Computed values

Formula	Space group	Method	Formation enthalpy [eV atom⁻¹]
monoclinic CePu3I8 (cerium plutonium iodide)	C2/m	r2SCAN+rVV10	-1.38